According to MACE-MPA-0 (machine-learned potential), Sc4InN5 (R-3m) (+2% biaxial strain in the (0001) plane) has a volume of 12.2 Å³ per atom.